Calculated properties

We ran HISS on near-interfacial V_O in an amorphous Al$_2$O$_3$/SiO$_2$ bilayer, both layers amorphous (5.2 Å into the a-Al$_2$O$_3$ from interface 1) (remark: one site in one model; a metastable level in HSE06; the glass itself may hold the carrier; includes a wider rearrangement of the stack; the carrier is trapped on other atoms nearby; a lower structure may be missing; the same calculation in HSE06 missed its lab check) and found that its transition level above valence band of amorphous Al2O3 (+2/+1) is 5.58 eV.